| Formula | Case | Method | Length of the newly formed Si–F bond in the product [Å] |
|---|---|---|---|
| (110)-oriented silicon in which every top surface atom carries one F atom | etch step (*Si)(*SiF)SiF2 + F(g) → (*Si)SiF3 + *SiF• (F• breaking the Si-Si chain bond; once the site has reacted with 1 F2), 1.25 nm² cell | r²SCAN+rVV10 | 1.58 |